First-principles data

DD-RSH-CAM gives a substitutional Fe impurity at the Sn site (Fe<sub>Sn</sub>) in cassiterite (tin dioxide) (remark: this charge state isn't settled) a d<sub>NN</sub>(Fe–O) at q = +2 of 1.93 Å, a displacement of Fe from the lattice site in charge state +2 of 0.00 Å, a d<sub>NN</sub>(Fe–O) at q = +1 of 1.91 Å, a displacement of Fe from the lattice site in charge state +1 of 0.25 Å, a d<sub>NN</sub>(Fe–O) at q = 0 of 1.94 Å and a displacement of Fe from the lattice site in charge state 0 of 0.15 Å.
r2SCAN gives the Fe interstitial (Fe<sub>i</sub>) in corundum-type gallium oxide a d<sub>NN</sub>(Fe–O) at q = +4 of 1.88 Å, a d<sub>NN</sub>(Fe–O) at q = +3 of 1.93 Å and a d<sub>NN</sub>(Fe–O) at q = +1 of 2.11 Å.
DD-RSH-CAM predicts that a substitutional Fe impurity at the Sn site (Fe<sub>Sn</sub>) in alpha-tin monoxide has a d<sub>NN</sub>(Fe–O) at q = 0 of 2.02 Å and a displacement of Fe from the lattice site in charge state 0 of 0.58 Å.
HSE06 gives a substitutional Fe impurity at the Al site (Fe<sub>Al</sub>) in α-alumina in R-3c a d<sub>NN</sub>(Fe–O) at q = +2 of 1.80 Å, a displacement of Fe from the lattice site in charge state +2 of 0.08 Å, a d<sub>NN</sub>(Fe–O) at q = +1 of 1.84 Å, a displacement of Fe from the lattice site in charge state +1 of 0.07 Å, a d<sub>NN</sub>(Fe–O) at q = 0 of 1.91 Å and a displacement of Fe from the lattice site in charge state 0 of 0.08 Å.
DD-RSH-CAM gives Fe on Ga's site in ZnInGaO4 in R3m a d<sub>NN</sub>(Fe–O) at q = +1 of 1.85 Å, a displacement of Fe from the lattice site in charge state +1 of 0.25 Å, a d<sub>NN</sub>(Fe–O) at q = 0 of 1.93 Å and a displacement of Fe from the lattice site in charge state 0 of 0.00 Å.
HSE06 predicts that a substitutional Fe impurity at the Si site (Fe<sub>Si</sub>) in sinoite (disilicon dinitride oxide) has a d<sub>NN</sub>(Fe–O) at q = -2 of 1.87 Å and a displacement of Fe from the lattice site in charge state -2 of 0.17 Å.
DD-RSH-CAM predicts that a substitutional Fe impurity at the Ba site (Fe<sub>Ba</sub>) in tetragonal perovskite barium titanate (remark: the perfect host is probably unstable at 0 K; this charge state isn't settled) has a d<sub>NN</sub>(Fe–O) at q = -2 of 2.03 Å and a displacement of Fe from the lattice site in charge state -2 of 1.15 Å.
HSE06 predicts that a substitutional Fe impurity at the W site (Fe<sub>W</sub>) in monoclinic tungsten trioxide (WO<sub>3</sub>) in P2<sub>1</sub>/c (remark: this charge state isn't settled) has a d<sub>NN</sub>(Fe–O) at q = -5 of 1.84 Å and a displacement of Fe from the lattice site in charge state -5 of 0.11 Å.